DFT results

r²SCAN+rVV10 run on Pt_2 cluster on the clean α-Al2O3(0001) surface, lowest-energy structure found, unreacted with the surface (remark: this method missed its lab check; the flat form isn't level) finished: Eb/n relative to isolated adatoms (positive = attractive) = 0.99 eV, energy to remove one atom from the cluster as an isolated adatom = 1.97 eV, excess energy per atom relative to the bulk metal = 2.68 eV, energy released per atom on forming the adsorbed cluster from free gas-phase atoms (positive if exothermic) = 3.43 eV
rev-vdW-DF2 run on RuCl2(CO) adsorbed on the Ru (0001) facet (remark: this method missed its lab check; some starts fell apart, so it may be short-lived) finished: ΔE_form, energy zero set by solid Ru and CH4, H2O, HCl and H2 gases = -0.58 eV
CCSD(T)//ωB97X-D3(BJ) run on gas-phase dissociative electron attachment e⁻ + CH2=C=O → CH2C + O⁻, parent molecule: ketene (remark: not checked against measurements) finished: thermochemical threshold at 0 K = 5.80 eV
HSE06 run on o-phase Hf0.5Zr0.5O2(100) on an amorphous SiO2 layer, Hf atom (bonded to 7 O at 2.02 to 2.25 Å; 6.4 Å into the orthorhombic Hf0.5Zr0.5O2 from the interface) in a stack (remark: one small model of the interface; the alloy is an ordered stand-in) finished: IAO-derived net atomic charge q(Hf) in the ground state = 1.55 e
r²SCAN ΔSCF on r²SCAN+rVV10 geometries run on Si0.5Ge0.5(100)-(2×1):H with one H per dimer atom, C atom (in CH3; bonded to 3 H, and to Si of the surface) of reacted CH2 (turned into CH3 (with H from the slab, on Si)), coverage 0.82 × 10¹⁴ cm⁻² (remark: not checked against measurements; one random arrangement of the alloy; other products may be lower) finished: C 1s CLS relative to C coordinated to 4 H in an isolated CH4 molecule = -2.08 eV, initial-state term of ΔEB(C 1s) relative to C attached to 4 H in CH4 gas = 0.71 eV, screening term in ΔEB(C 1s) relative to C bound to 4 H in CH4(g) = -2.79 eV
r²SCAN run on a-InGaZnO4 obtained at a quenching rate of 3 K ps⁻¹, 24 Zn atoms, pristine structure from quench run 3 (remark: not checked against measurements; a learned potential made the glass) finished: mean initial-state ΔEB(Zn 1s) for the 18 sites with Zn–O coordination number 4 (zero at the mean of all Zn sites) = 0.06 eV, mean initial-state ΔEB(Zn 1s) for the 6 sites with Zn–O coordination number 5 (zero at the mean of all Zn sites) = -0.18 eV
HISS run on Cl_i in a-In-Ga-O (In:Ga = 2:1), site where the -1 charge state is a chloride anion, Cl coordinated to one Ga at 2.33 Å and two In at 2.64 and 2.92 Å, EF at the conduction band edge, with respect to 1/2 Cl2 (remark: a learned potential made the glass; not checked against measurements; one site in one model; includes a lasting rearrangement of the glass) finished: defect formation energy, q = -1 = -1.00 eV
ωB97X-D3(BJ) run on the product complex of the gas-phase ligand exchange SiF4 + AlH3 → SiHF3 + AlH2F, singlet finished: d(Al–F) for the bond formed by the reaction = 1.70 Å, Mayer bond order of the Al–F bond formed in the reaction = 0.90
r²SCAN run on Si finished: on-site IFC of Si (isotropic) = 13.8 eV/Å²
scalar-relativistic r²SCAN run on an isolated pair of neutral H and Sr atoms, lowest electronic state found finished: highest occupied molecular orbital energy at a separation of 0.25 Å = -3.78 eV, highest occupied molecular orbital energy at a separation of 0.3 Å = -3.76 eV, highest occupied molecular orbital energy at a separation of 0.35 Å = -3.76 eV, highest occupied molecular orbital energy at a separation of 0.4 Å = -3.75 eV, highest occupied molecular orbital energy at a separation of 0.45 Å = -3.71 eV, highest occupied molecular orbital energy at a separation of 0.5 Å = -3.68 eV
r²SCAN run on Ge [Fd-3m, no. 227], uniaxial tension along [111] superimposed on a constant hydrostatic pressure of 8 GPa, other stress components relaxed, stress and strain relative to the hydrostatic state finished: lowest vibrational frequency of a small supercell strained 17.5% in tension (rigid translations removed, imaginary shown as negative) = 1.94 THz
LAK on r²SCAN geometries run on amorphous In-Ga-Zn-O (In:Ga:Zn = 1:2:1), O atom (bonded to 2 In and 1 Ga; 3.58 Å from the defect) at an O vacancy (charge 0; the missing O was bonded to 1 In and 2 Ga; nearest metals In at 1.6 Å, Ga at 1.7 Å, Ga at 2.1 Å, Ga at 3.5 Å and Ga at 3.7 Å) (remark: such values missed their lab check; a learned potential made the glass) finished: nuclear quadrupole coupling constant C_Q of ¹⁷O = 4.76 MHz